Computed values

NaMgAs (sodium magnesium arsenide) (#129) | PBEsol+D3(BJ)-ATM | calculated smallest direct gap 1.194 eV
AlBN₂ (#6), -1.2% isotropic strain within the (001) plane | HSE06@PBE | calculated smallest direct gap 4.521 eV
AlB3P4 (Pmm2) | r²SCAN | calculated smallest direct gap 0.561 eV
MgCdZn₂S₄ (magnesium cadmium zinc sulfide) (#156), -1.5% isotropic strain within the (0001) plane | GGA-PBEsol | calculated smallest direct gap 1.594 eV
ordered WSe₁.₅S₀.₅ (#8), +3% biaxial strain in (100), no Poisson relaxation | optB88-vdW | calculated smallest direct gap 1.240 eV
As₂Ga₃P (#186) | GGA-PBEsol | calculated smallest direct gap 0.725 eV
CuCa2GaSe4 (I-42m) | GGA-PBEsol | calculated smallest direct gap 0.832 eV
rock-salt SrSe (Fm-3m) | WC | calculated smallest direct gap 2.630 eV [experiment: smallest direct gap = 4.47 eV (NaCl type, single crystal, 2 K, direct gap at X point)]
AuBr (gold bromide), free-standing 2D crystal, biaxial in-plane strain ε = -1% | r²SCAN | calculated smallest direct gap 2.359 eV
In₃Ga₃WO₁₂ (indium gallium tungsten oxide) (#146), +2% isotropic strain within the (0001) plane | DFT-LDA | calculated smallest direct gap 1.906 eV
Br₂InN₂Nb, free-standing 2D crystal | TPSS | calculated smallest direct gap 1.318 eV
Cu₂MgSiTe₄ (#82) | GGA-PBE | calculated smallest direct gap 0.376 eV